formula	space group	functional	remark	magnetization M [Bohr magnetons per atom]
trigonal ordered W₀.₅Mo₀.₅S₂	P-3m1	r2SCAN+rVV10	-	0.00
hexagonal Tc₂Ru₃C	P-6m2	r2SCAN meta-GGA	-	0.00
orthorhombic LuCo₂Si₂	Pbcm	r2SCAN meta-GGA	-	0.05
cubic Sr₄HfSb₄	P-43n	r2SCAN+rVV10	-	0.00
Cs2NaSbF6	Fm-3m	r2SCAN meta-GGA	-	0.00
tetragonal Pt₂Cu₃	I4/mmm	r2SCAN meta-GGA	-	0.00
tetragonal PrCr₂Si₂C	P4/mmm	DFT (PBEsol)	4f moments left out; the magnetic order is undecided	0.16
monoclinic La₂BiV₂O₈(PO₄)	C2/c	r2SCAN meta-GGA	-	0.00
rhombohedral Hg₂Ni₃TeO₈	R-3m	r2SCAN+U	-	0.00
Ba3SrSc2Ta2O12	P21/m	r2SCAN meta-GGA	-	0.00
monoclinic Cs₂WO₄	C2/m	r2SCAN meta-GGA	-	0.00
monoclinic Ni₂Rh₂Ir	C2/m	r2SCAN+rVV10	the magnetic order is undecided	0.19
monoclinic Sb₂OSeS	P2₁/m	HSE06+D3	-	0.00
monoclinic CuO	P2/m	r2SCAN+U	-	0.00
monoclinic RbVWO₆	Cc	r2SCAN meta-GGA	-	0.00
monoclinic PbSbS₂F	C2/m	HSE06+D3	-	0.00
Au4SiO8	P-4m2	r2SCANh	-	0.00
tetragonal ZnGa₂GeN₄	I-4	r2SCAN meta-GGA	-	0.00
HfTe5	Cmcm	r2SCAN+D4	-	0.00
monoclinic Ag₂CdNiO₄	P2/c	r2SCAN+U	-	0.00
monoclinic Al₃BS₆	P2₁/c	r2SCAN meta-GGA	-	0.00
cubic BaThO₃	Pm-3m	r2SCAN meta-GGA	-	0.00
rhombohedral Y₃Zn₂Al₂Si₄P	R3m	r2SCAN meta-GGA	-	0.00
chalcopyrite-type CuPN₂	-	HSE06 hybrid DFT	-	0.00